Compound & Space group & System & Theory & Result \\
\hline
Mo$_6$NbS$_8$ & P1 & - & GGA-PBEsol & average volume per atom 18 A^3/atom \\
Mg3Sc2Al8Te8S10 & P-3m1 & - & HSE06+D3 & net magnetic moment μ 0.0 Bohr magnetons per atom \\
Mn2C & I41/amd & - & r²SCAN & ΔE$_f$ 0.0 eV atom⁻¹ \\
AlTaO$_4$ (aluminum tantalate) & I4$_1$md & (100) facet & r²SCAN & surface energy per unit area 1.1 J/m² \\
alpha-gadolinium sesquisulfide & - & - & r²SCAN & ΔE$_f$ -2.4 eV atom⁻¹ \\
RhRuFeGe & F$\bar{4}$3m & - & r²SCAN & compression modulus 230 GPa \\
Heusler AlCu$_2$Sc(221) slab & - & - & r²SCAN & surface energy per unit area 1.7 J/m² \\
BeCd$_2$MgS$_4$ & I$\bar{4}$ & - & r²SCAN+rVV10 & crystal density 3.78 g/cc; ΔE vs. competing phases 41 meV atom⁻¹; crystal binding energy relative to isolated atoms 3.67 eV atom⁻¹ \\
Ir$_6$K$_3$Ge$_5$Si & Imm2 & - & r²SCAN & shear modulus 47 GPa; Young's modulus E 112 GPa \\
AlTi$_8$Si$_3$ & P422 & - & r²SCAN & mean formation energy of a set of vacancies 2.09 eV \\
Au$_2$Rh$_3$Zr & P$\bar{3}$m1 & - & r²SCAN & crystal density 13.74 g/cc; ΔE vs. competing phases 21 meV atom⁻¹; crystal binding energy relative to isolated atoms 5.28 eV atom⁻¹; DOS at the Fermi level 0.61 per eV per atom \\
Ir$_4$YCsSi$_4$ & P4/mmm & - & r²SCAN & average volume per atom 20 A^3/atom \\
Ag2CdSn3Se2S6 & R-3m & - & r²SCAN+rVV10 & ΔE$_f$ -0.5 eV atom⁻¹ \\
Sr5CuIn2 & Ima2 & - & r²SCAN & crystal density 4.05 g/cc; ΔE vs. competing phases 38 meV atom⁻¹; crystal binding energy relative to isolated atoms 2.52 eV atom⁻¹; DOS at the Fermi level 0.54 per eV per atom \\
Ge$_7$Si$_{25}$ & P1 & - & r²SCAN & net magnetic moment μ 0.0 Bohr magnetons per atom \\
SrCaO2 & R-3m & - & a fit to the RPA's screening (on r²SCAN's bands) & screening wave vector 1.42 Å⁻¹ \\
Pt$_3$Th$_3$Sb$_4$(110) slab & I$\bar{4}$3d & - & r²SCAN & r2SCAN E$_{ads}$(CH$_4$, molecular) -0.31 eV \\
TiInB & P-3m1 & (0001) surface & r²SCAN & surface energy per unit area 0.3 J/m² \\
Mo$_2$Zr$_5$Ge$_2$C$_6$ & P6$_3$/mmc & - & DFT-LDA & net magnetic moment μ 0.0 Bohr magnetons per atom \\
CuBe2GaTe4 & I-4 & - & HSE06+D3 & calculated energy band gap 1.6 eV \\
Pd$_{14}$GdNaS$_{16}$(001) slab & C2 & - & r²SCAN & surface energy per unit area 0.8 J/m² \\
Li7GaNb2O10 & P-1 & - & r²SCAN & electron self-trapping energy 0.98 eV; depth of the electron polaron state below the conduction band minimum 2.30 eV; E$_{CBM}$ − E$_{level}$ for an electron self-trapped on niobium 2.30 eV \\
WV & Fd$\bar{3}$m & - & r²SCAN & ΔE$_f$ -0.1 eV atom⁻¹ \\
Ni$_{17}$Co$_{16}$Lu$_{15}$ & F$\bar{4}$3m & - & r²SCAN & maximum on-site magnetic moment 1.49 μ_B; saturation magnetization 0.36 T; modulus of the electron spin polarization P(E$_F$) 55 %; E(lowest non-FM order) − E(FM) 8 meV per magnetic atom \\